First-principles data

KScZr2O6 (Amm2) was studied in PBE (remark: doubtful: it includes the strain energy of another functional's geometry), where its formation energy per atom equals -3.11 eV/atom.

As measured, GaP (cubic, F-43m) has a formation enthalpy of -102.5 kJ/mol (298 K). gallium phosphide (P-6m2) was studied in PET-MAD-S 1.6 (machine-learned potential), where its formation energy per atom equals 0.14 eV/atom.

Within MACE-MPA-0 (machine-learned potential), Zn₃S₂Se (Cm) is found to have a formation energy per atom of -0.77 eV/atom.

CuZnO₂ (copper zinc oxide) (Ima2) was studied in LDA (remark: doubtful: it includes the strain energy of another functional's geometry), where its formation energy per atom equals -1.12 eV/atom.

Within rSCAN, Ge₂ZrTiO₆ (Fm-3m) (remark: doubtful: it includes the strain energy of another functional's geometry) is found to have a formation energy per atom of -2.18 eV/atom.

Li₂Bi₂SO₃ (Imm2) was studied in PBE+D3(BJ), where its formation energy per atom equals -1.24 eV/atom.

As measured, BN (phase not stated) has a formation enthalpy of -60.7 kcal/mol (powder, 298 K, combustion calorimetry). Within LDA, BN (P-6m2) (remark: doubtful: it includes the strain energy of another functional's geometry) is found to have a formation energy per atom of -1.55 eV/atom.

Within r2SCAN, Al3In2P3Sb2 (Cm) (remark: doubtful: it includes the strain energy of another functional's geometry) is found to have a formation energy per atom of -0.39 eV/atom.